Computed values

- gas-phase reaction GeCl4 + HF → GeFCl3 + HCl: CCSD(T)//PBE0-D3(BJ) (remark: not checked against measurements; the barrier from the reactants' complex may be much higher) activation enthalpy at 298 K (one step, from separated reactants) 127.7 kJ/mol